Computed values

Crystal & Space group & Method & Result \\
\hline
PdPtCuIn & #216 & DFT-r2SCAN & Drude plasma frequency 7.12 eV; v$_F$,rms 8.80 ×10⁵ m/s; ρλ 8.93 ×10⁻¹⁶ Ω m² \\
Pa$_2$ScB$_6$C$_3$ & #191 & DFT-r2SCAN & Drude plasma frequency 3.40 eV; v$_F$,rms 3.10 ×10⁵ m/s; ρλ 14.9 ×10⁻¹⁶ Ω m²; lowest plasma frequency ω$_p$ 3.17 eV; Drude plasma energy (maximum over directions) 3.84 eV; resistivity × MFP along the best axis 11.7 ×10⁻¹⁶ Ω m² \\
MgAu$_2$Al & #123 & DFT-r2SCAN & Drude plasma frequency 8.30 eV; v$_F$,rms 13.2 ×10⁵ m/s; ρλ 9.67 ×10⁻¹⁶ Ω m²; lowest plasma frequency ω$_p$ 8.18 eV; Drude plasma energy (maximum over directions) 8.53 eV; resistivity × MFP along the best axis 9.43 ×10⁻¹⁶ Ω m² \\
HfPSe & #71 & DFT-r2SCAN & Drude plasma frequency 1.47 eV; v$_F$,rms 3.48 ×10⁵ m/s; ρλ 91.1 ×10⁻¹⁶ Ω m²; lowest plasma frequency ω$_p$ 0.73 eV; Drude plasma energy (maximum over directions) 2.28 eV; resistivity × MFP along the best axis 42.2 ×10⁻¹⁶ Ω m² \\
La2Ir2Ga3 & C2/m & DFT-r2SCAN & Drude plasma frequency 4.05 eV; v$_F$,rms 4.90 ×10⁵ m/s; ρλ 15.7 ×10⁻¹⁶ Ω m²; lowest plasma frequency ω$_p$ 3.17 eV; Drude plasma energy (maximum over directions) 4.61 eV; resistivity × MFP along the best axis 12.9 ×10⁻¹⁶ Ω m² \\
TiCuZnGa & Pmmm & DFT-r2SCAN & Drude plasma frequency 3.45 eV; v$_F$,rms 3.33 ×10⁵ m/s; ρλ 16.4 ×10⁻¹⁶ Ω m²; lowest plasma frequency ω$_p$ 3.25 eV; Drude plasma energy (maximum over directions) 3.61 eV; resistivity × MFP along the best axis 13.6 ×10⁻¹⁶ Ω m² \\
La$_3$SiSb & #65 & r²SCAN+rVV10 & Drude plasma frequency 1.72 eV; v$_F$,rms 2.77 ×10⁵ m/s; ρλ 51.2 ×10⁻¹⁶ Ω m²; lowest plasma frequency ω$_p$ 1.05 eV; Drude plasma energy (maximum over directions) 2.39 eV; resistivity × MFP along the best axis 27.4 ×10⁻¹⁶ Ω m² \\
CoPdRh$_2$O$_6$ & #65 & r²SCAN+U & Drude plasma frequency 1.68 eV; v$_F$,rms 1.53 ×10⁵ m/s; ρλ 30.9 ×10⁻¹⁶ Ω m²; lowest plasma frequency ω$_p$ 1.23 eV; Drude plasma energy (maximum over directions) 2.29 eV; resistivity × MFP along the best axis 20.4 ×10⁻¹⁶ Ω m² \\
MgIr$_2$B$_2$ & #139 & DFT-r2SCAN & Drude plasma frequency 3.37 eV; v$_F$,rms 6.32 ×10⁵ m/s; ρλ 30.7 ×10⁻¹⁶ Ω m²; lowest plasma frequency ω$_p$ 2.60 eV; Drude plasma energy (maximum over directions) 3.69 eV; resistivity × MFP along the best axis 24.5 ×10⁻¹⁶ Ω m² \\
Sr2ZnIn7 & P-4m2 & DFT-r2SCAN & Drude plasma frequency 4.42 eV; v$_F$,rms 9.09 ×10⁵ m/s; ρλ 24.4 ×10⁻¹⁶ Ω m²; lowest plasma frequency ω$_p$ 2.46 eV; Drude plasma energy (maximum over directions) 5.13 eV; resistivity × MFP along the best axis 18.8 ×10⁻¹⁶ Ω m² \\
Y$_4$NiCu$_3$ & #6 & DFT-r2SCAN & Drude plasma frequency 2.80 eV; v$_F$,rms 3.33 ×10⁵ m/s; ρλ 22.9 ×10⁻¹⁶ Ω m²; lowest plasma frequency ω$_p$ 2.68 eV; Drude plasma energy (maximum over directions) 2.87 eV; resistivity × MFP along the best axis 21.1 ×10⁻¹⁶ Ω m² \\
HfVSi & #62 & DFT-r2SCAN & Drude plasma frequency 3.17 eV; v$_F$,rms 3.21 ×10⁵ m/s; ρλ 16.9 ×10⁻¹⁶ Ω m²; lowest plasma frequency ω$_p$ 2.52 eV; Drude plasma energy (maximum over directions) 3.79 eV; resistivity × MFP along the best axis 11.5 ×10⁻¹⁶ Ω m² \\
La3Rh3Zn & Cmcm & DFT-r2SCAN & Drude plasma frequency 2.47 eV; v$_F$,rms 2.92 ×10⁵ m/s; ρλ 25.4 ×10⁻¹⁶ Ω m²; lowest plasma frequency ω$_p$ 1.94 eV; Drude plasma energy (maximum over directions) 3.11 eV; resistivity × MFP along the best axis 17.1 ×10⁻¹⁶ Ω m² \\
BaRh$_2$BiSb & #11 & DFT-r2SCAN & Drude plasma frequency 3.43 eV; v$_F$,rms 4.22 ×10⁵ m/s; ρλ 18.9 ×10⁻¹⁶ Ω m²; lowest plasma frequency ω$_p$ 1.93 eV; Drude plasma energy (maximum over directions) 4.20 eV; resistivity × MFP along the best axis 12.8 ×10⁻¹⁶ Ω m² \\
La₂CuAgAs₂O₂ & P-4m2 & DFT-r2SCAN & Drude plasma frequency 2.97 eV; v$_F$,rms 3.65 ×10⁵ m/s; ρλ 21.4 ×10⁻¹⁶ Ω m²; lowest plasma frequency ω$_p$ 1.10 eV; Drude plasma energy (maximum over directions) 3.55 eV; resistivity × MFP along the best axis 15.1 ×10⁻¹⁶ Ω m² \\
BaMgIrGa$_2$ & #123 & DFT-r2SCAN & Drude plasma frequency 2.66 eV; v$_F$,rms 3.75 ×10⁵ m/s; ρλ 28.4 ×10⁻¹⁶ Ω m²; lowest plasma frequency ω$_p$ 2.52 eV; Drude plasma energy (maximum over directions) 2.73 eV; resistivity × MFP along the best axis 27.2 ×10⁻¹⁶ Ω m² \\
Mg14MnZn & Amm2 & DFT-r2SCAN & Drude plasma frequency 4.96 eV; v$_F$,rms 7.29 ×10⁵ m/s; ρλ 16.1 ×10⁻¹⁶ Ω m²; lowest plasma frequency ω$_p$ 4.54 eV; Drude plasma energy (maximum over directions) 5.17 eV; resistivity × MFP along the best axis 14.8 ×10⁻¹⁶ Ω m² \\
EuMoON$_2$ & #1 & DFT-r2SCAN & Drude plasma frequency 1.40 eV; v$_F$,rms 1.12 ×10⁵ m/s; ρλ 55.1 ×10⁻¹⁶ Ω m²; lowest plasma frequency ω$_p$ 0.63 eV; Drude plasma energy (maximum over directions) 2.25 eV; resistivity × MFP along the best axis 33.4 ×10⁻¹⁶ Ω m² \\
MnAuZn2 & Fm-3m & DFT-r2SCAN & Drude plasma frequency 7.21 eV; v$_F$,rms 10.3 ×10⁵ m/s; ρλ 10.8 ×10⁻¹⁶ Ω m²; transport spin polarization 62 % \\
Sr$_2$FePdO$_6$ & #148 & r²SCAN+U & Drude plasma frequency 1.30 eV; v$_F$,rms 1.34 ×10⁵ m/s; ρλ 42.3 ×10⁻¹⁶ Ω m²; lowest plasma frequency ω$_p$ 1.22 eV; Drude plasma energy (maximum over directions) 1.33 eV; resistivity × MFP along the best axis 39.6 ×10⁻¹⁶ Ω m² \\
SrMg$_2$Pd$_2$Sn$_2$ & #166 & DFT-r2SCAN & Drude plasma frequency 4.43 eV; v$_F$,rms 6.56 ×10⁵ m/s; ρλ 17.4 ×10⁻¹⁶ Ω m²; lowest plasma frequency ω$_p$ 1.95 eV; Drude plasma energy (maximum over directions) 5.24 eV; resistivity × MFP along the best axis 12.6 ×10⁻¹⁶ Ω m² \\
Ca2AgAu3Zn4 & P-4m2 & DFT-r2SCAN & Drude plasma frequency 5.26 eV; v$_F$,rms 7.27 ×10⁵ m/s; ρλ 14.0 ×10⁻¹⁶ Ω m²; lowest plasma frequency ω$_p$ 4.20 eV; Drude plasma energy (maximum over directions) 5.72 eV; resistivity × MFP along the best axis 11.7 ×10⁻¹⁶ Ω m² \\
LiPt$_2$CdGa$_2$ & #164 & DFT-r2SCAN & Drude plasma frequency 7.35 eV; v$_F$,rms 10.8 ×10⁵ m/s; ρλ 10.1 ×10⁻¹⁶ Ω m²; lowest plasma frequency ω$_p$ 6.48 eV; Drude plasma energy (maximum over directions) 7.75 eV; resistivity × MFP along the best axis 9.24 ×10⁻¹⁶ Ω m² \\
LaIr$_4$In & #216 & DFT-r2SCAN & Drude plasma frequency 3.29 eV; v$_F$,rms 2.54 ×10⁵ m/s; ρλ 12.3 ×10⁻¹⁶ Ω m² \\